At the r²SCAN level, Ga$_3$InV (R$\bar{3}$m, #166) shows a volume of 20.5 Å³/atom.
According to rev-vdW-DF2, W substituting for Zr (site 2 of 2) in Hf4Zr3N8 (C2/m) (1 in 6) (remark: doubtful: it includes the strain energy of another functional's geometry) has a substitution energy of 3.54 eV.
According to optB88-vdW, La substituting for Ta in Ba2BiTaO6 (R-3) (1 in 4) (remark: doubtful: it includes the strain energy of another functional's geometry) has a substitution energy of 3.54 eV.
According to r2SCAN+rVV10, a (100) slab of Co$_2$Ge$_3$O$_8$ (C2/m, #12) (14.3 Å film) (remark: doubtful: the cells may be in different spin or electronic states, so their differences needn't come from the stated change) has an ionization energy of 4.95 eV.
At the HISS level, the (010) surface of LaO2 (Amm2) (7.4 Å film) shows a calculated smallest direct gap of 3.568 eV.
At the r²SCAN level, a (100) slab of IrTi$_4$Zr (C2/m, #12) (4.0 Å film) shows a density of states within about 0.2 eV of the Fermi level of 1.412 states/eV per atom.
According to r²SCAN, $\mathrm{Ni_{Ga}}^{×}$ (11-fold site) in Ga$_8$MgNi$_6$ (R$\bar{3}$, #148) (30-atom cell) has a mean outward shift of the defect site's first shell of neighbours of -0.056 Å and a largest shift of a host atom of 0.173 Å.
According to HSE, Ge$_2$ScY (Pmc2$_1$, #26) has a density of states within about 0.4 eV of the Fermi level of 0.378 states/eV per atom.
At the GGA-PBEsol level, $\mathrm{Au_{Cd}}$ in ordered Cd$_{0.5}$Hg$_{0.5}$Te (I$\bar{4}$2d, #122) (1 in 8) shows a substitution energy of 1.10 eV.
At the DFT-LDA level, BaCu$_2$InS$_4$ (I$\bar{4}$2m, #121) shows a density of states within about 0.4 eV of the Fermi level of 0.349 states/eV per atom.
According to GGA-PBEsol, a neutral Sb vacancy (site 2 of 4) in a sheet of Sb4Se3Te3 (20-atom cell) has a calculated widest gap near the Fermi level of 0.343 eV and a calculated gap between filled and empty levels of 0.000 eV.
At the DFT-LDA level, Ga$_6$Pu (P4/nbm, #125) (remark: not the ground state) shows a density of states within about 0.4 eV of the Fermi level of 1.177 states/eV per atom, a spin polarisation near the Fermi level of 74.65 % and a largest spin moment on one atom of 4.977 μB.